Simulation summary

* Sr₂LaPtO₆ (Fm3̄m): DFT (r2SCAN) magnetization M 0.10 Bohr magnetons per atom
* Ti₈FeCu₃ (P4/mmm): DFT (r2SCAN) absorption cross section per unit volume of a small sphere in water from 400 to 700 nm 13 μm²/μm³, absorption cross section per unit volume of a small sphere in water from 700 to 1350 nm 3.9 μm²/μm³
* Ba₂HfSe₄ (P2₁/m): r²SCAN+rVV10 effective mass of holes in the b direction 0.46 m_e, hole mass along an axis tilted 6° from [101̄] 3.2 m_e, hole mass along an axis tilted 7° from [101] 5.5 m_e
* Sr2Rh2Br (P63/mmc): r²SCAN+rVV10 unscreened Drude plasma energy 2.16 eV, smallest principal Drude plasma energy ħω_p 0.36 eV, lowest plasmon energy 9.25 eV, solar absorptivity of the opaque material 60 %, VLT (10 nm film) 43 %, width of the energy range where the principal components of Re ε differ in sign 0.00 eV
* BaNi₂SnSb (P4/nmm): DFT (r2SCAN) Ni–Sb nearest-neighbor distance 2.60 Å, Ni–Sn nearest-neighbor distance 2.64 Å, Ba–Ni nearest-neighbor distance 3.43 Å
* Hf₂Zr₄Sn₃C₃ (C2/c), 119Sn Mössbauer spectrum: DFT (r2SCAN) site-averaged isomer shift δIS (CaSnO₃ or SnO₂ reference) 2.05 mm/s
* LaPt₃Si (P4mm): DFT (r2SCAN) imaginary part of the interband dielectric function at 3 eV 13, imaginary part of the interband dielectric function at 5 eV 6.7
* AuSb₄ (P2₁/c): r²SCAN+rVV10 absorption cross section per unit volume of a small sphere in water from 400 to 700 nm 12 μm²/μm³, absorption cross section per unit volume of a small sphere in water from 700 to 1350 nm 4.6 μm²/μm³